Calculated properties

Task: estimate the GGA-PBE result for CaCs2Cl4 (I4/mmm, no. 139).
Answer: volume 36.9 Å³/atom

Q: What does r²SCAN give for PtZnGa (I4/mmm)?
A: The bulk modulus is 131 GPa.

Task: estimate the r2SCAN+rVV10 result for SrSiP2 (I-42d, no. 122).
Answer: net moment 0.00 μB/atom

Q: What does r²SCAN give for Be2CoB2 (Immm, no. 71)?
A: The net moment is 0.00 μB/atom.

Q: What does r²SCAN give for Pd3RuY2Si4 (P-4m2, no. 115)?
A: The energy of formation is -0.97 eV/atom.

Task: estimate the r2SCAN+rVV10 result for VHfF8 (Cccm, no. 66) (remark: the magnetic order is undecided).
Answer: net moment 0.10 μB/atom

Q: What does r²SCAN give for Pr2C3N6 (C2/m, no. 12)?
A: The volume is 14.5 Å³/atom.

Task: estimate the r²SCAN result for Ni4MgLi3O8 (R-3m, no. 166).
Answer: volume 8.6 Å³/atom

Q: What does GGA-PBE give for CuHfSc (I4mm, no. 107)?
A: The energy of formation is -0.11 eV/atom.

Q: What does r²SCAN give for RuMg3 (Pm-3m, no. 221)?
A: The theoretical band gap is 0.00 eV.

Q: What does r²SCAN give for SrKTe4 (P4/nbm, no. 125)?
A: The density is 4.74 g/cm³, the energy above competing phases is 36 meV/atom, the cohesive energy is 2.97 eV/atom and the states at Fermi level is 0.22 per eV per atom.

Task: estimate the r2SCAN+D4 result for SeOBr2 (P-1).
Answer: volume 28.4 Å³/atom